Relaxed structures from a DFT study of the reaction Si-O + CH3OH → Si-OCH3 + H-O of one molecule with one Si-O bond in organosilicate glass (SiCOH) with one methyl group to three Si (modelled as Si30C10O55H30)

They can include metastable forms, forms that only their symmetry keeps from distorting, and reference structures, such as a clean host or a free molecule. Many lattices were held, and may come from another functional. Learned potentials proposed many of the starting structures, and made any amorphous part.

A cell of the film after the reaction (11 C, 34 H, 56 O and 30 Si atoms), relaxed in r2SCAN+rVV10:
131
Lattice="11.9512 -0.0943 0.067 -0.0942 12.1278 0.0674 0.0664 0.0679 11.9111" pbc="T T T"
Si 2.622 2.517 0.079
H 7.823 0.009 0.167
C 9.59 9.009 0.305
O 2.861 10.776 0.259
O 8.113 3.99 0.417
Si 8.166 5.612 0.358
H 10.607 8.628 0.433
Si 9.552 10.838 0.35
O 9.714 6.074 0.614
O 8.015 11.296 0.618
O 9.331 1.737 0.7
O 3.154 1.214 0.882
O 1.676 3.406 1.035
H 8.969 8.572 1.087
O 0.312 6.587 1.277
O 11.159 4.097 1.484
H 6.97 7.412 1.534
O 10.586 11.359 1.512
Si 2.751 11.82 1.49
H 6.066 5.898 1.557
C 7.068 6.327 1.645
Si 10.879 5.682 1.656
O 11.811 1.595 1.751
Si 0.357 3.185 1.922
O 1.227 11.688 2.032
H 7.769 1.785 2.096
C 8.865 1.819 2.053
Si 11.796 0.065 2.232
H 9.212 2.743 2.525
H 4.96 11.367 2.479
H 9.254 0.958 2.593
H 7.455 6.12 2.648
C 3.917 11.28 2.797
H 4.335 2.689 3.038
H 3.716 10.219 2.987
H 9.608 8.614 3.068
H 5.41 1.298 3.22
O 10.359 5.919 3.179
H 8.361 10.962 3.29
H 11.341 8.524 3.404
O 0.709 3.459 3.469
H 5.993 2.918 3.616
H 10.487 10.057 3.584
C 5.123 2.252 3.663
C 10.398 8.982 3.726
H 3.774 11.817 3.738
O 11.472 0.042 3.808
H 5.396 5.688 3.759
H 7.56 0.187 3.924
H 6.838 10.674 4.131
C 7.758 11.272 4.145
H 4.692 7.148 4.451
O 2.556 4.963 4.58
C 5.104 6.164 4.698
Si 1.105 4.281 4.8
Si 10.379 5.638 4.783
O 9.435 4.383 5.21
O 11.916 5.291 5.193
Si 11.208 0.558 5.302
O 10.628 2.074 5.288
H 6.006 6.306 5.301
Si 4.601 2.152 5.425
Si 10.03 8.564 5.468
O 3.143 1.434 5.649
Si 3.863 5.126 5.553
O 9.81 6.939 5.559
Si 8.541 11.029 5.796
O 8.112 2.194 5.927
Si 9.521 2.986 6.036
O 1.236 3.258 6.041
O 4.478 3.679 5.976
O 8.737 9.415 6.04
O 10.02 11.698 6.008
O 0.646 0.673 6.072
O 5.669 1.322 6.321
Si 1.773 1.782 6.442
H 4.28 9.02 6.414
O 11.296 8.955 6.396
Si 7.189 1.225 6.864
O 3.369 5.799 6.934
O 7.573 11.797 6.87
H 4.01 10.676 6.987
C 4.224 9.65 7.308
O 9.908 3.219 7.59
H 5.592 6.358 7.724
H 7.368 6.303 7.769
O 1.451 9.222 7.775
H 5.207 9.646 7.787
Si 11.793 9.074 7.912
O 2.036 1.816 8.04
O 1.029 5.989 8.102
Si 2.63 6.034 8.328
C 6.467 6.543 8.348
O 7.323 1.774 8.36
Si 2.918 9.05 8.445
H 6.504 7.612 8.583
O 11.202 10.383 8.644
O 11.263 7.802 8.77
O 3.091 7.485 8.874
Si 10.511 3.667 9.024
H 4.966 0.539 9.112
O 0.085 3.252 9.122
O 10.562 5.286 9.078
H 4.09 2.063 9.236
Si 11.782 6.335 9.177
Si 1.045 1.972 9.317
O 0.114 0.675 9.361
O 3.056 4.953 9.461
Si 6.503 2.333 9.647
O 6.492 3.963 9.567
C 4.888 1.471 9.684
O 2.937 9.862 9.844
Si 6.459 5.563 9.895
Si 11.466 11.267 9.969
O 9.635 3.112 10.258
O 0.427 6.478 10.609
H 4.609 1.198 10.703
O 1.895 2.096 10.672
O 5.14 5.819 10.845
O 7.75 6.064 10.764
O 10.119 11.484 10.816
O 0.62 10.647 10.851
O 7.392 1.937 10.965
Si 3.682 5.139 10.959
Si 2.041 9.946 11.18
H 9.278 8.711 11.255
Si 8.685 2.755 11.517
O 3.854 3.642 11.585
O 1.715 8.492 11.824
O 2.692 6.053 11.873
Si 1.321 6.926 11.875

A cell of the film after the gas was taken out (10 C, 30 H, 55 O and 30 Si atoms), relaxed in r2SCAN+rVV10:
125
Lattice="11.9512 -0.0943 0.067 -0.0942 12.1278 0.0674 0.0664 0.0679 11.9111" pbc="T T T"
Si 2.754 2.307 0.103
Si 9.532 11.674 0.197
O 2.979 10.572 0.318
O 8.764 3.534 0.52
Si 8.369 5.119 0.534
C 7.849 11.004 0.482
O 3.472 0.999 0.734
O 9.741 5.995 0.731
H 7.887 9.962 0.816
O 1.835 2.957 1.246
O 0.342 6.783 1.176
H 7.307 11.589 1.23
O 11.543 4.217 1.379
Si 2.748 11.741 1.412
O 10.5 11.464 1.503
Si 11.044 5.726 1.645
O 1.147 11.962 1.572
H 6.282 4.872 1.768
C 7.206 5.442 1.916
O 11.522 1.734 2.014
Si 0.453 3.166 2.023
H 6.944 6.503 1.97
Si 11.767 0.152 2.183
H 7.646 5.145 2.874
H 4.549 11.02 2.936
H 4.308 2.481 2.954
H 9.755 8.537 2.961
C 3.471 11.192 3.006
H 5.31 1.038 3.155
O 10.629 5.893 3.199
H 11.484 8.432 3.319
H 2.999 10.236 3.262
H 8.654 10.914 3.255
H 6.016 2.639 3.386
C 5.113 2.035 3.548
O 0.823 3.547 3.541
H 10.654 9.975 3.462
C 10.545 8.906 3.623
H 8.095 0.321 3.781
H 5.502 5.905 3.757
H 3.272 11.887 3.826
O 11.667 11.975 3.834
H 7.038 10.968 3.973
C 8.055 11.371 4.044
H 4.74 7.249 4.608
O 2.696 4.991 4.676
C 5.217 6.273 4.745
Si 10.552 5.617 4.793
Si 1.249 4.306 4.896
O 10.768 1.968 5.061
O 9.612 4.33 5.111
Si 11.396 0.477 5.208
Si 4.735 2.087 5.346
O 0.108 5.399 5.255
H 6.131 6.414 5.331
Si 10.181 8.534 5.383
O 9.926 6.917 5.527
Si 4.069 5.108 5.561
O 3.287 1.438 5.747
Si 8.726 11.026 5.729
O 8.284 2.154 5.838
O 4.738 3.648 5.796
Si 9.717 2.901 5.871
O 8.894 9.406 5.939
O 0.794 0.653 6.023
O 10.215 11.651 5.969
O 1.374 3.242 6.109
O 5.84 1.261 6.196
H 4.428 8.938 6.31
O 11.474 8.922 6.29
Si 1.887 1.752 6.49
Si 7.345 1.206 6.776
O 7.754 11.781 6.808
H 4.267 10.589 6.929
O 3.666 5.641 7.029
C 4.433 9.545 7.221
O 10.223 3.09 7.392
Si 0.045 9.117 7.736
O 1.659 9.171 7.699
H 5.428 9.473 7.669
O 1.245 5.934 8.034
H 5.837 6.641 7.991
O 2.042 1.67 8.099
H 7.601 6.51 8.157
O 7.414 1.793 8.265
Si 2.831 5.963 8.345
Si 3.127 8.994 8.38
O 11.413 10.336 8.539
C 6.666 6.683 8.702
O 11.467 7.749 8.655
O 10.726 5.239 8.846
H 5.036 0.491 8.903
Si 10.653 3.62 8.853
O 3.272 7.436 8.851
Si 11.949 6.268 9.054
H 6.709 7.692 9.124
H 4.115 1.968 9.169
O 0.184 3.195 9.179
Si 1.065 1.862 9.383
O 6.345 3.944 9.409
C 4.952 1.377 9.542
Si 6.518 2.326 9.523
O 3.156 4.898 9.518
O 11.994 0.531 9.557
O 3.193 9.848 9.762
O 9.592 3.129 9.945
Si 11.597 11.108 9.94
Si 6.495 5.442 10.041
O 0.498 6.362 10.525
H 4.722 1.026 10.55
O 1.944 1.959 10.723
O 0.862 10.579 10.727
O 10.252 10.996 10.819
O 7.393 2.03 10.867
Si 3.724 5.025 11.037
O 7.797 5.563 11.006
O 5.182 5.716 10.999
Si 2.253 9.851 11.077
Si 8.895 2.495 11.256
H 7.344 11.109 11.46
O 3.896 3.518 11.622
O 1.931 8.358 11.583
O 9.707 1.212 11.763
Si 1.385 6.864 11.781
O 2.666 5.872 11.94

A cell of the film with the gas or its products, at a minimum along the reaction's path (11 C, 34 H, 56 O and 30 Si atoms), relaxed in r2SCAN+rVV10:
131
Lattice="12.0529 -0.1665 0.149 -0.1665 11.8521 0.194 0.1479 0.1981 12.4905" pbc="T T T"
O 10.267 -0.02 0.248
O 3.709 9.053 0.528
C 8.223 9.377 0.54
H 2.816 3.869 0.598
H 9.302 9.536 0.585
O 4.099 1.055 0.685
Si 2.522 1.455 0.776
Si 8.596 5.283 0.766
H 7.744 10.237 1.012
O 5.542 7.244 1.123
H 7.976 8.495 1.135
O 6.531 1.972 1.168
H 1.211 3.475 1.242
H 10.093 7.169 1.236
C 2.272 3.204 1.278
O 9.188 2.042 1.44
H 2.664 6.265 1.613
Si 9.987 0.662 1.686
Si 5.328 1.04 1.709
O 7.791 4.225 1.708
Si 4.281 8.096 1.719
O 1.775 0.426 1.819
C 9.552 6.426 1.827
Si 7.779 2.645 1.957
O 5.724 11.385 2.132
H 2.641 3.386 2.292
H 10.286 5.83 2.38
C 2.985 6.982 2.376
O 11.356 0.973 2.494
H 8.927 6.949 2.557
H 2.107 7.555 2.692
O 8.887 11.502 2.707
Si 0.605 0.355 2.935
O 4.858 9.017 2.94
O 4.794 1.594 3.148
H 11.494 7.641 3.147
H 3.334 6.42 3.247
Si 5.596 10.363 3.393
O 7.637 2.313 3.52
O -0.006 10.682 3.453
O 7.089 10.04 3.946
Si 8.471 10.867 4.131
C 11.555 7.8 4.226
O 1.099 1.056 4.3
H 0.493 7.643 4.408
Si 4.817 0.896 4.62
Si 11.233 9.552 4.643
O 9.63 9.868 4.609
O 4.755 11.134 4.562
H 10.811 7.149 4.699
O 8.441 0.247 4.981
Si 7.649 1.667 4.989
O 3.505 1.318 5.415
O 6.115 1.413 5.444
H 6.135 7.701 5.448
H 3.273 8.27 5.406
H 1.688 3.825 5.502
O 2.385 6.439 5.583
Si 1.905 1.396 5.667
O 8.388 2.727 5.935
H 6.821 6.145 5.943
H 5.069 6.398 6.007
C 2.614 7.752 6.108
C 1.411 3.066 6.241
H 1.833 5.966 6.219
C 6.039 6.88 6.167
H 1.683 8.325 6.205
O 11.712 9.883 6.158
H 0.328 3.108 6.396
O 1.598 0.288 6.807
H 11.866 6.459 6.998
H 3.107 7.714 7.082
H 1.903 3.3 7.191
Si 8.814 3.127 7.429
O 9.611 4.533 7.405
H 0.611 5.299 7.745
Si 11.221 10.008 7.688
Si 6.226 7.482 7.89
O 3.1 10.247 7.933
O 10.38 11.366 7.906
O 9.772 1.963 8.038
C 11.981 5.986 7.979
O 7.675 8.213 8.065
O 10.293 8.744 8.053
O 5.085 8.582 8.249
Si 1.808 11.173 8.226
O 7.479 3.246 8.328
H 3.565 4.668 8.278
Si 9.529 0.438 8.531
H 0.371 6.885 8.511
O 0.51 10.21 8.459
O 7.821 11.848 8.482
Si 10.362 5.376 8.596
O 6.116 6.231 8.933
Si 9.055 8.128 8.894
Si 4.359 9.86 8.891
O 5.325 11.156 8.92
H 2.995 6.112 9.134
O 9.411 6.572 9.142
C 3.494 5.145 9.263
O 2.305 0.195 9.363
Si 6.64 11.769 9.612
O 10.568 4.357 9.833
Si 7.059 2.928 9.863
H 2.868 4.514 9.903
O 6.527 1.407 9.983
Si 5.183 5.371 9.952
O 9.735 0.359 10.137
O 5.878 3.934 10.26
O 8.921 8.952 10.278
O 3.839 9.493 10.373
H 1.201 7.941 10.653
O 12.16 0.074 10.833
O 8.371 3.126 10.796
O 7.091 10.822 10.83
Si 1.701 0.166 10.867
Si 9.883 3.637 11.099
O 6.55 8.316 11.242
Si 10.793 0.767 11.282
Si 7.746 9.424 11.318
O 10.853 2.379 11.421
O 5.117 6.144 11.392
H 2.406 6.932 11.483
C 1.825 7.857 11.55
O 2.128 1.445 11.748
Si 2.913 9.335 11.696
O 1.982 10.667 11.818
Si 6.246 7.017 12.157
O 9.812 4.686 12.319
O 7.635 6.204 12.318
H 1.154 7.777 12.412

A cell of the film with the gas or its products, at a minimum along the reaction's path (11 C, 34 H, 56 O and 30 Si atoms), relaxed in r2SCAN+rVV10:
131
Lattice="12.0529 -0.1665 0.149 -0.1665 11.8521 0.194 0.1479 0.1981 12.4905" pbc="T T T"
H 0.972 8.742 0.208
O 3.976 9.181 0.321
C 8.263 9.441 0.439
O 4.142 1.173 0.461
Si 2.579 1.629 0.493
H 2.935 4.037 0.456
H 9.331 9.649 0.514
Si 8.667 5.282 0.556
H 10.202 7.163 0.921
O 5.717 7.305 0.92
O 6.574 2.029 1.006
H 1.298 3.65 1.028
H 8.05 8.508 0.964
H 7.734 10.242 0.957
C 2.352 3.354 1.084
O 9.22 2.1 1.226
H 2.846 6.308 1.307
O 1.746 0.571 1.452
Si 10.02 0.725 1.474
Si 5.352 1.104 1.505
O 7.842 4.28 1.542
Si 4.455 8.16 1.496
C 9.688 6.431 1.552
Si 7.824 2.695 1.794
O 5.72 11.437 1.931
H 2.691 3.47 2.119
H 10.445 5.842 2.082
C 3.127 7.031 2.077
O 11.371 1.061 2.301
H 9.103 6.971 2.301
H 2.232 7.588 2.368
O 8.91 11.572 2.49
Si 0.661 0.463 2.659
H 11.659 7.74 2.828
O 4.97 9.029 2.77
O 4.803 1.653 2.939
H 3.479 6.47 2.949
Si 5.616 10.426 3.207
O 0.073 10.786 3.216
O 7.711 2.351 3.359
O 7.111 10.159 3.785
C 11.714 7.892 3.907
Si 8.533 10.925 3.919
O 1.234 1.152 3.998
H 0.682 7.828 4.082
O 9.699 9.895 4.323
O 4.678 11.167 4.321
Si 4.817 0.931 4.396
H 11.036 7.179 4.388
Si 11.311 9.617 4.376
O 8.563 0.284 4.794
Si 7.684 1.655 4.814
O 6.154 1.319 5.202
O 3.562 1.469 5.217
Si 1.954 1.414 5.432
H 6.765 7.853 5.392
H 1.484 3.819 5.494
H 5.459 6.686 5.646
H 7.15 6.174 5.812
O 8.262 2.664 5.876
O 11.754 9.86 5.918
C 6.449 6.995 5.995
C 1.306 2.967 6.157
H 0.225 2.889 6.319
O 1.739 0.16 6.435
H 0.176 7.395 6.567
O 9.752 4.475 6.736
H 1.463 6.177 6.804
H 1.772 3.177 7.125
Si 8.94 3.19 7.233
H 10.553 4.846 7.151
C 0.672 6.749 7.295
Si 11.293 10.045 7.452
O 10.454 11.412 7.612
Si 6.425 7.42 7.779
O 3.192 10.212 7.81
O 9.851 1.986 7.856
O 10.369 8.802 7.893
O 11.776 5.662 7.99
O 5.33 8.608 8.038
Si 1.907 11.187 7.966
H 1.116 7.38 8.076
O 7.928 7.865 8.225
O 0.584 10.264 8.227
Si 9.643 0.453 8.326
O 7.727 3.468 8.277
H 3.638 4.18 8.438
O 7.929 11.83 8.371
O 6.001 6.135 8.673
Si 4.48 9.79 8.72
O 5.4 11.115 8.817
O 2.317 0.381 9.004
H 2.953 5.715 8.995
Si 9.313 8.202 8.964
C 3.545 4.848 9.302
Si 11.113 5.712 9.492
Si 6.701 11.813 9.451
O 6.502 1.488 9.627
O 10.281 4.316 9.577
O 10.041 6.919 9.63
Si 7.173 2.955 9.707
Si 5.231 5.327 9.842
O 9.999 0.317 9.9
H 3.003 4.304 10.082
O 9.037 9.277 10.139
O 6.07 3.991 10.228
O 3.917 9.296 10.161
H 1.26 6.42 10.314
Si 1.938 0.412 10.583
C 0.381 5.853 10.618
O 0.34 0.222 10.672
O 8.421 2.853 10.748
H 0.693 4.809 10.745
O 7.131 10.992 10.775
Si 9.878 3.521 10.932
O 6.716 8.393 11.035
H 0.929 8.617 10.972
Si 10.976 0.756 11.097
O 11.011 2.382 11.185
O 5.208 6.247 11.195
Si 7.83 9.586 11.197
O 2.262 1.768 11.41
O 2.596 11.112 11.531
Si 3.121 9.58 11.551
H 12.092 6.06 11.733
C 1.63 8.546 11.81
Si 6.381 7.086 11.933
H 1.862 7.499 11.994
O 9.84 4.611 12.123
O 7.74 6.221 12.082
O 10.475 0.224 12.541

A cell of the film after the reaction (11 C, 34 H, 56 O and 30 Si atoms), relaxed in r2SCAN+rVV10:
131
Lattice="12.0529 -0.1665 0.149 -0.1665 11.8521 0.194 0.1479 0.1981 12.4905" pbc="T T T"
H 0.945 8.853 0.249
O 3.966 9.123 0.312
O 4.14 1.129 0.441
C 8.3 9.361 0.445
Si 2.578 1.583 0.48
H 2.933 3.993 0.462
Si 8.681 5.235 0.535
H 9.371 9.554 0.52
H 10.241 7.088 0.921
O 5.732 7.267 0.914
O 6.574 1.98 0.983
H 1.295 3.6 1.025
H 8.077 8.421 0.953
H 7.781 10.158 0.978
C 2.349 3.304 1.083
O 9.219 2.057 1.209
H 2.872 6.243 1.289
O 1.75 0.517 1.436
Si 10.011 0.677 1.452
Si 5.351 1.058 1.484
O 7.837 4.235 1.508
C 9.711 6.362 1.545
Si 4.459 8.11 1.487
Si 7.821 2.652 1.77
O 5.716 11.391 1.913
H 2.684 3.412 2.119
H 10.455 5.759 2.078
C 3.145 6.964 2.065
O 11.371 1.008 2.266
H 9.129 6.909 2.293
H 2.243 7.506 2.362
O 8.901 11.532 2.48
Si 0.658 0.413 2.638
H 11.652 7.706 2.793
O 4.965 8.986 2.76
O 4.8 1.612 2.915
H 3.505 6.398 2.931
Si 5.611 10.384 3.193
O 0.067 10.739 3.202
O 7.704 2.316 3.337
O 7.105 10.121 3.776
C 11.699 7.847 3.875
Si 8.527 10.889 3.91
O 1.223 1.108 3.977
H 0.664 7.777 4.055
H 11.017 7.131 4.343
O 9.693 9.861 4.316
O 4.672 11.13 4.303
Si 4.809 0.895 4.374
Si 11.303 9.569 4.358
O 8.553 0.252 4.781
Si 7.675 1.624 4.794
O 6.144 1.289 5.182
O 3.551 1.432 5.191
Si 1.944 1.365 5.413
H 6.789 7.828 5.402
H 1.451 3.767 5.491
H 5.471 6.666 5.619
H 7.157 6.142 5.809
O 8.251 2.639 5.852
O 11.753 9.793 5.901
C 6.457 6.965 5.989
C 1.287 2.908 6.151
H 0.209 2.817 6.32
O 1.741 0.103 6.409
H 0.232 7.299 6.506
O 9.76 4.425 6.732
H 1.533 6.13 6.878
H 1.758 3.117 7.117
H 10.565 4.788 7.146
Si 8.939 3.139 7.214
C 0.701 6.705 7.294
Si 11.283 9.984 7.432
O 10.433 11.346 7.574
O 9.843 1.923 7.822
Si 6.412 7.371 7.777
O 3.191 10.185 7.83
O 10.362 8.74 7.878
O 11.796 5.622 7.98
O 5.316 8.559 8.036
Si 1.894 11.149 7.955
H 1.083 7.387 8.063
O 7.913 7.807 8.24
O 0.572 10.22 8.21
Si 9.64 0.393 8.303
O 7.732 3.413 8.266
O 7.922 11.772 8.381
H 3.624 4.079 8.5
O 5.97 6.077 8.65
Si 4.466 9.727 8.741
O 5.398 11.04 8.889
O 2.277 0.361 8.982
Si 9.31 8.143 8.958
H 2.925 5.602 9.073
C 3.549 4.753 9.361
Si 11.132 5.668 9.481
Si 6.709 11.76 9.48
O 6.508 1.44 9.635
O 10.326 4.256 9.567
O 10.039 6.856 9.615
Si 7.191 2.903 9.703
Si 5.24 5.271 9.848
O 10.036 0.263 9.867
O 9.051 9.222 10.134
O 6.107 3.953 10.235
H 3.05 4.201 10.164
O 3.875 9.189 10.158
H 1.251 6.462 10.322
Si 1.942 0.373 10.571
C 0.394 5.854 10.613
O 8.452 2.792 10.725
H 0.75 4.825 10.741
O 7.178 10.963 10.807
Si 9.906 3.464 10.918
O 0.185 11.998 10.902
O 6.721 8.368 11.034
H 0.855 8.654 11.035
Si 10.986 0.694 11.088
O 11.034 2.321 11.18
O 5.23 6.207 11.19
Si 7.856 9.54 11.205
O 2.258 1.731 11.397
O 2.648 11.086 11.488
Si 3.104 9.533 11.55
H 12.077 6.042 11.725
Si 6.397 7.053 11.927
C 1.565 8.583 11.865
O 9.852 4.56 12.103
O 7.765 6.199 12.068
H 1.739 7.534 12.098
O 10.442 0.168 12.518

A cell of the film after the gas was taken out (10 C, 30 H, 55 O and 30 Si atoms), relaxed in r2SCAN+rVV10:
125
Lattice="12.0529 -0.1665 0.149 -0.1665 11.8521 0.194 0.1479 0.1981 12.4905" pbc="T T T"
O 10.28 -0.017 0.246
H 2.78 3.888 0.537
O 3.692 9.046 0.528
C 8.22 9.383 0.536
H 9.296 9.555 0.577
O 4.1 1.097 0.683
Si 2.517 1.472 0.742
Si 8.625 5.295 0.759
H 7.731 10.237 1.009
O 5.553 7.261 1.132
H 7.986 8.498 1.133
O 6.527 2.027 1.168
C 2.237 3.224 1.218
H 1.172 3.479 1.17
H 10.146 7.177 1.172
O 9.186 2.051 1.416
Si 9.989 0.677 1.676
Si 5.328 1.09 1.708
O 7.833 4.254 1.732
H 2.681 6.266 1.669
Si 4.293 8.116 1.722
O 1.764 0.449 1.787
C 9.617 6.442 1.785
Si 7.792 2.67 1.955
O 5.727 11.436 2.132
H 2.595 3.417 2.235
H 10.362 5.848 2.324
C 3.025 6.986 2.419
O 11.352 1.001 2.491
H 9.014 6.976 2.526
O 8.885 11.522 2.699
H 2.158 7.55 2.774
Si 0.607 0.385 2.92
O 4.858 9.061 2.925
O 4.793 1.645 3.147
H 11.612 7.655 3.15
H 3.436 6.423 3.263
Si 5.589 10.407 3.387
O -0.007 10.714 3.447
O 7.655 2.318 3.514
O 7.078 10.073 3.944
Si 8.471 10.883 4.121
C 11.611 7.829 4.227
O 1.123 1.087 4.276
H 0.547 7.737 4.47
O 4.738 11.178 4.549
Si 4.814 0.939 4.615
Si 11.232 9.576 4.63
O 9.625 9.866 4.577
H 10.878 7.153 4.679
O 8.453 0.258 4.981
Si 7.659 1.678 4.986
O 3.51 1.381 5.415
O 6.122 1.433 5.437
H 6.176 7.653 5.458
H 1.579 3.832 5.643
Si 1.905 1.394 5.667
O 8.391 2.739 5.934
H 6.78 6.064 5.961
H 5.042 6.405 6.009
O 11.69 9.9 6.148
C 6.035 6.837 6.175
C 1.347 3.01 6.327
H 0.264 2.995 6.489
O 1.631 0.228 6.754
H 11.856 6.558 7.026
H 1.826 3.212 7.29
Si 8.802 3.137 7.433
O 9.602 4.54 7.406
H 0.625 5.346 7.632
Si 11.2 10.015 7.678
Si 6.209 7.44 7.901
O 3.081 10.189 7.933
O 10.376 11.384 7.897
C 11.986 6.007 7.962
O 10.256 8.761 8.032
O 9.748 1.968 8.051
O 7.652 8.179 8.083
O 5.056 8.531 8.232
Si 1.803 11.137 8.201
O 7.458 3.253 8.322
H 3.523 4.536 8.393
O 0.487 10.204 8.449
Si 9.517 0.437 8.532
H 0.391 6.854 8.538
O 7.815 11.831 8.478
Si 10.378 5.38 8.585
O 6.089 6.193 8.946
Si 9.045 8.121 8.894
Si 4.346 9.814 8.881
O 5.319 11.109 8.906
H 2.981 6.049 9.138
O 9.429 6.574 9.146
O 2.3 0.179 9.327
C 3.473 5.091 9.336
Si 6.625 11.746 9.598
O 10.576 4.351 9.817
Si 7.053 2.91 9.858
O 6.509 1.39 9.956
H 2.849 4.517 10.029
Si 5.173 5.341 9.988
O 9.732 0.347 10.137
O 5.881 3.91 10.294
O 8.915 8.951 10.276
O 3.841 9.455 10.371
H 1.181 7.914 10.673
O 12.164 0.071 10.822
Si 1.707 0.156 10.836
O 8.379 3.097 10.775
O 7.079 10.817 10.828
Si 9.886 3.627 11.077
O 6.548 8.309 11.24
Si 10.798 0.762 11.274
Si 7.741 9.422 11.315
O 10.861 2.374 11.406
O 5.126 6.129 11.421
H 2.39 6.916 11.508
C 1.811 7.843 11.567
O 2.154 1.436 11.707
Si 2.905 9.319 11.688
O 1.984 10.659 11.792
Si 6.255 7.017 12.167
O 9.809 4.677 12.296
O 7.648 6.216 12.333
H 1.146 7.777 12.434
